Compound, Space group, System, Method, Remark, Result
"Si2Cl6 adsorbed on hydroxylated hexagonal La2O3(0001), with 10.0 OH per nm²", -, "coverage 0.83 per nm², intact", r²SCAN+rVV10, "one of several forms of this termination; the surface is metastable, as it has a lower form; at best metastable, as a reacted form is lower in r2SCAN+rVV10; a bond of the surface opens", deformation energy of the surface 2.56 eV; deformation energy of the adsorbate 3.45 eV; interaction energy of the deformed adsorbate and surface -8.66 eV; nonlocal dispersion term of the adsorption energy -0.61 eV
amorphous InGaZnO4 of low density (4.75 g/cm³), -, "O atom (bonded to 1 In, 1 Ga and 1 Zn; 3.42 Å from the defect) at an O vacancy holding one H (charge +1; as H on metal; the missing O was bonded to 2 In, 1 Ga and 1 Zn; nearest metals Ga at 2.0 Å, In at 2.0 Å, In at 2.5 Å, Zn at 2.8 Å and Zn at 3.5 Å)", HSE06 on r²SCAN geometries, such values missed their lab check; a learned potential made the glass, quadrupole coupling C_Q of ¹⁷O 5.79 MHz
reaction IrI(CO)₃(g) → IrI(CO)₂(g) + CO(g), -, -, ωB97M-V//ωB97X-D3(BJ), not checked against measurements, bond dissociation energy at 0 K 1.61 eV
single Cu atom on freestanding monolayer 1H-MoS₂ with a V_Mo defect, -, -, RPBE on r²SCAN+rVV10 geometries, not checked against measurements; the saddle is unconfirmed; leaving the opening costs more; this method shows no barrier at that structure, barrier to pass through the sheet from its deepest site -0.05 eV
reaction Nb(NH₂)₅(g) → Nb(NH₂)₄(g) + NH₂(g), -, -, PBE0-D3(BJ)//ωB97X-D3(BJ), not checked against measurements, bond dissociation energy at 0 K 2.65 eV
Ge, -, "Asᵢ, at the global minimum of its migration energy profile", r²SCAN, a rival form or path lies close; this method missed its lab check, relaxation volume (charge 0) 29.6 Å³
gaseous AlH(iBu), -, name: hydrido(isobutyl)aluminium, ωB97M-V//ωB97X-D3(BJ), -, adiabatic ionization energy 5.98 eV
"methylated amorphous SiO2 (a model of SiOCH), with 2.8 Si-CH3 and 1.4 OH per nm²", -, "MoOCl4 adsorbed, 1.45 nm² cell, gas at 10 Pa", transition-state theory on optB88-vdW//r²SCAN+rVV10, not checked against measurements; one patch of a glass that a learned potential made; the slab may have a lower form, "log10 of the equilibrium fractional coverage by the intact molecule, ignoring reactions (250 °C) -6.0"
GaN, -, "Si(N), net spin moment: 1 μB for charge +4, 0 μB for charge +3, metastable defect configuration for charge +4", r²SCAN + one-dimensional multiphonon theory with HSE06 coupling, "it has rearranged away from the named sites; one charge is never the lowest (negative U); the same atoms are lower as another defect; an unsure charge correction; the repulsion is overstated; such values missed their lab check badly, and real capture can be far faster", direct multiphonon capture cross-section at 300 K (hole capture at charge +3) 1.9e-22 cm²
gas-phase reaction In(iPr-fmd)3 + HF → InF(iPr-fmd)2 + HiPr-fmd, -, "iPr-fmd: N,N'-diisopropylformamidinato", ωB97M-V//PBE0-D3(BJ), not checked against measurements, reaction enthalpy at 298 K 9.5 kJ/mol; Gibbs energy of reaction at 298 K and 1 bar -19 kJ/mol; Gibbs energy of reaction at 500 K and 1 bar -39 kJ/mol; Gibbs energy of reaction at 700 K and 1 bar -59 kJ/mol
porous organosilicate glass (SiCOH) with two methyl groups to three Si (modelled as Si27C18O45H54), -, "one Kr atom, at one cell's bottleneck, centred 3.04 Å from the nearest atom of the undisturbed glass, closest contact Kr to H 3.08 Å", rev-vdW-DF2 on r²SCAN+rVV10 geometries, "not checked against measurements; the glass is a bond-switching model; what the saddle joins is unconfirmed; a lower path may be missing; the top is approximate, as no saddle converged", "barrier to permeation (highest point of the easiest path through the glass, relative to the free gas) -0.10 eV; barrier to diffusion (highest point of the easiest path through the glass, relative to the lowest site) 0.10 eV"
gaseous TaCl4⁻, -, "triplet, anion of: tantalum tetrachloride", ωB97M-V//ωB97X-D3(BJ), "the singlet is spin-contaminated, so the true gap may differ much; a ground state's spin is unsure", electronic energy of the singlet relative to the triplet 0.04 eV
"W(110), with half a layer of O in threefold hollows (2×1)", -, "reaction aniline → C6H6N* + H* (by C-H scission, with the H going to the surface's O), 1.13 nm² cell", r²SCAN+rVV10, -, H-O distance at the transition state (a bond that the reaction forms) 1.15 Å; C-H distance at the transition state (a bond that the reaction breaks) 1.50 Å; lower bound on the transition state's imaginary frequency 935 cm-1
Mo(110) with 3.6×10¹⁴ F/cm² on its terrace, -, "etch step *MoO2F + *F → MoO2F2(g) (the Mo is an adatom, and takes F from the terrace), 1.12 nm^2 surface supercell", r²SCAN+rVV10, not checked against measurements; the initial surface has a lower form, "reaction energy (to the separated products) 4.61 eV; reaction energy (to the adsorbed products, before desorption) 0.24 eV; reaction energy (to the adsorbed product in its lowest form found) 0.05 eV"
O adatom layer on CoAl(110) terminated by both Al and Co atoms, -, cell cross-section 0.91 nm^2, RPBE//rev-vdW-DF2, not checked against measurements, "mean formation energy per adsorbate (1.1 per nm², against O2(g)) -2.67 eV; mean formation energy per adsorbate (4.4 per nm², against O2(g)) -2.88 eV; mean formation energy per adsorbate (6.6 per nm², against O2(g)) -2.88 eV; mean formation energy per adsorbate (8.8 per nm², against O2(g)) -2.89 eV"
amorphous In-Ga oxide (In:Ga = 3:1), -, "O atom (bonded to 3 In and 1 Ga; 2.76 Å from the defect) at an O vacancy (charge 0; the missing O was bonded to 3 In and 1 Ga; nearest metals Ga at 1.6 Å, In at 1.9 Å, In at 2.4 Å, In at 2.5 Å and In at 3.7 Å)", LAK on r²SCAN geometries, "such values missed their lab check; a learned potential made the glass; the sign means little, as η is near 1", quadrupole coupling C_Q of ¹⁷O -2.46 MHz
gaseous GeF2Br⁺, -, "singlet, cation of: bromodifluorogermyl radical", ωB97X-D3(BJ), -, zero-point energy 0.163 eV
gas-phase reaction PtCl₂(CO)₂ + CH₃OH → Pt(CH₃O)Cl(CO)₂ + HCl, -, -, PW6B95-D3(BJ) on a saddle from the learned potential OrbMol-v2, not checked against measurements; DFT didn't confirm this saddle, "transition-state electronic energy relative to the separated reactants (singlet path, step 2 of 2) 78.9 kJ/mol"
diamond cubic Si, Fd-3m, "Al on Si's site next to a vacancy of Si, charge 0, spin 1/2, about C2h symmetry, nucleus: Si with 3 Si at 2.36 to 2.40 Å and 1 Al at 2.77 Å, with the most spin, mean of 2 alike", DD-PBE0 on HSE06 geometries, sensitive to the k-mesh; the isotropic part lacks core polarization, isotropic ²⁹Si hyperfine coupling a -143 MHz; axial ²⁹Si hyperfine coupling b (A∥ = a + 2b) -18.0 MHz
orthorhombic PdSi, -, "single-crystalline, specularity parameter p = 0, average over crystal orientations", r²SCAN + spin-orbit coupling + a Boltzmann size-effect model, not checked against measurements; its bulk resistivity comes from a calculation that missed its lab check, thin-film resistivity at 295 K (5 nm thick) 29.4 μΩ cm; thin-film resistivity at 295 K (10 nm thick) 22.5 μΩ cm; thin-film resistivity at 295 K (20 nm thick) 18.8 μΩ cm; thin-film resistivity at 295 K (50 nm thick) 16.7 μΩ cm
the reaction CHNH2* → CNH2* + H* on Si-terminated NiSi2(111), -, -, r²SCAN+rVV10//rev-vdW-DF2, the same calculation in rev-vdW-DF2 missed its lab check, activation barrier from the adsorbed reactant 1.62 eV
HF-induced splitting of Si(OH)₃-NHCH₃ (SiCN model cluster) at its Si–N bond with H₃O⁺ as co-reactant under aqueous conditions, -, "with 3 extra water molecules treated explicitly, 1 mol L⁻¹ preassembled etchant, via an associative pathway", PBE0-D3(BJ)/SMD//B3LYP-D4, this method missed its lab check; the change with temperature is unreliable; ωB97M-V's Si-N barriers are far below those from measured etch rates, "log10 of the Eyring rate per bond in s⁻¹ (80 °C, 1 mol/L of preassociated etchant) 7.2"
dissociation of adsorbed SiH₂N(CH₃)₂ into adsorbed N(CH₃)₂ and SiH₂ on the Si-terminated TaSi₂(10-12) surface, -, -, rev-vdW-DF2, "the barrier may be too low, as DFT didn't follow the whole path", N-Si distance in the transition state (breaking bond) 2.82 Å; magnitude of the transition state's imaginary frequency (rigid slab) 79 cm-1; net Bader charge on the adsorbate in the transition state -0.93 e; zero-point correction to the forward barrier -0.07 eV
cleavage of the Si–Ge bond by HF in water for the Si(SiH₃)₂(OH)-GeH₃ cluster model of SiGe, -, "explicit solvation by 3 further H2O, 1 mol dm⁻³ etchant, by an associative mechanism", ωB97M-V/SMD//B3LYP-D4, "this method missed its lab check; in ωB97M-V/SMD it lies below a neighboring minimum, so is no barrier from that side", "Gibbs energy of the third transition state relative to the separated reactants (2 H transfers, 25 °C) 60.9 kJ/mol"
amorphous HfO2 with 6.7 OH per nm², -, "reaction O-H* + HfCp2Cl2 → O-Hf(C5H5)Cl2* + CpH (HfCp2Cl2 = dichlorobis(cyclopentadienyl)hafnium) at a full inhibitor layer of bis(dimethylamino)dimethylsilane (bound by SiMe2(NMe2)2 + H* → SiC4H12N* + C2H7N; 1.7 per nm²), 1.19 nm² cell, gas at 10 Pa", transition-state theory on r²SCAN+rVV10, "not checked against measurements; from a constrained structure, not a true saddle; one patch of a glass that a learned potential made; with estimated vibrations", log10 of the prefactor of the reaction from the adsorbed state in s⁻¹ (250 °C) 11.6; log10 of the rate constant of the reaction from the adsorbed state in s⁻¹ (250 °C) -12.1
"Al/Cu-terminated C2/m CuAl(100) with a flat, clean surface", -, "primitive surface cell, cell with β = 125°", PBEsol + Boltzmann transport, the same calculation in r2SCAN missed its lab check on pure metals, "diffuseness 1 - p of electron scattering (share of drift momentum lost, 0 if specular) 0.300; added resistivity times thickness per surface of a thick film (averaged over current directions) 6.03 μΩ cm nm; added resistivity times thickness per surface of a thick film (current along [010]) 4.68 μΩ cm nm; added resistivity times thickness per surface of a thick film (current along [001]) 7.37 μΩ cm nm; diffuseness 1 - p of electron scattering (share of drift momentum lost, 0 if specular) (before relaxation) 0.268; added resistivity times thickness per surface of a thick film (if it were fully diffuse) 20.13 μΩ cm nm"
clean C54-TiSi₂(001), -, "Cl atom (bonded to Hf) of intact adsorbed HfCl4, surface coverage 0.64 nm⁻²", RPBE ΔSCF on r²SCAN+rVV10 geometries, "not checked against measurements; the thin slab distorts; the surface is metastable, as it has a lower form; partly dissociated, with a bond stretched by over 18%", "core-level Cl 2p3/2 binding-energy shift (relative to Cl bonded to Hf in gaseous HfCl4, after adding the adsorbate-free surface's work function) -3.91 eV"
Sr₃Al₂Ge₂, Immm, "r2SCAN-relaxed structure, a < b < c", LAK, -, mean Fermi velocity 4.82 ×10⁵ m/s
removal of one bromine atom from an isolated GeH₂Br molecule to leave GeH₂, -, -, ωB97M-V//ωB97X-D3(BJ), not checked against measurements, bond dissociation energy at 0 K 2.33 eV
"Ta(NtBu)(NEtMe)3 adsorbed on hydroxylated α-Al2O3(0001), with 15.3 bridging OH per nm²", -, molecularly adsorbed at 0.73 per nm², r²SCAN+rVV10, not checked against measurements, adsorption energy (negative if bound) -1.14 eV
2H-WS₂, P6₃/mmc, "As(S), chemical potentials referenced to the elemental phases", rev-vdW-DF2 with HSE06 band edges, not checked against measurements, formation energy with Fermi level in mid gap 1.40 eV; most stable charge with Fermi level in mid gap -1 e
"Al(111) surface carrying 7.3 adsorbed fluorine atoms per nm², with no termination before adsorption", -, 0.83 nm^2 surface supercell, r²SCAN+rVV10, "a rebuilt layer, which a real surface needn't reach", number of broken back bonds in the cell 16